First-principles data

Task: estimate the PBE result for cubic LiI.
Answer: frequency of the highest optical mode at Γ in the computed cell 130.7 cm-1

Q: What does PET-OMAD-S (machine-learned potential) give for tetragonal GeBi2Te4 [I-4m2, No. 119]?
A: The frequency of the highest optical mode at Γ in the computed cell is 109.5 cm-1.

Task: estimate the SevenNet-0 (machine-learned potential) result for monoclinic AgNaTiO3 [C2/c, No. 15].
Answer: frequency of the highest optical mode at Γ in the computed cell 704.3 cm-1

Q: What does PBEsol give for a 2D slab of BiGaS3?
A: The frequency of the highest optical mode at Γ in the computed cell is 309.1 cm-1.